Calculated properties

PBEsol gives Na_{Ag} in silver nitrate (AgNO3) (#18) (1-in-8 replacement) a substitution energy E_sub of -3.6 eV.
LDA gives Ru_{Rh} (site 2 of 2) in HfNbRh6 (#187) (1-in-18 replacement) (remark: doubtful: it includes the strain energy of another functional's geometry) a substitution energy E_sub of 0.7 eV.
PET-OMat-S (machine-learned potential) gives Zr_{Ta} (next to 12 Co and 4 Ta) in TiTa3Co8 (#115) (1-in-6 replacement) a substitution energy E_sub of -0.2 eV.
TM predicts that Cu_{Si} in AlB2-type yttrium disilicide (1-in-16 replacement) (remark: doubtful: it includes the strain energy of another functional's geometry) has a substitution energy E_sub of -1.2 eV.
SevenNet-l3i5 (machine-learned potential) gives Au substituting for Ta in Ta2O5 (Cmmm) (1 in 8) a substitution energy E_sub of 12.1 eV.
r2SCAN predicts that In_{Zn} in Sc2Rh4ZnSn (#166) (1-in-4 replacement) has a substitution energy E_sub of 0.0 eV.
PBEsol gives Ag_{Pd} (site 2 of 4) in Pd9Au2Zn (#123) (1-in-36 replacement) a substitution energy E_sub of -0.1 eV.
r2SCAN gives Cu_{Zn} (site 1 of 6) in ordered Mg0.25Zn0.75S0.875Se0.125 (#8) (1-in-12 replacement) a substitution energy E_sub of 2.0 eV.